Computed values

* hydroxyl-covered monoclinic HfO2(-111) with OH densities of 2.3 nm⁻² (terminal) and 2.3 nm⁻² (bridging), surface Hf atom (bonded to 6 O, and to Cl of the adsorbate; 2.0 Å below the adsorbate-free surface's top heavy atom; one of 3 alike) beside the adsorbed product of the step O-H* + WCl5 → O-WCl4* + HCl, coverage 0.76 per nm²: PBEsol ΔSCF on r2SCAN+rVV10 geometries (remark: its lab check passed, but had no case like this; its calibration, in a metal, may not carry over; the product may have lower forms; less sure for a transition metal in a compound) Hf 4f7/2 core ionization energy (relative to the vacuum level of the surface with no adsorbate, calibrated using one experimental peak) 21.09 eV